Simulation summary

r²SCAN on HSE06 geometries gives a Sc(Ga)-Vac(N) pair in GaN (charge -1, spin 1, about Cs symmetry, nucleus: Ga with 4 N at 1.94 to 1.95 Å, 5.08 Å from the atom with the most spin) (remark: the ground state is unsure; the isotropic part lacks core polarization; in a test radical the isotropic part was over 25% off the all-electron value) a ⁶⁹Ga isotropic hyperfine coupling of 44.2 MHz and a ⁶⁹Ga anisotropic hyperfine parameter b (A∥ = a + 2b) of 2.61 MHz.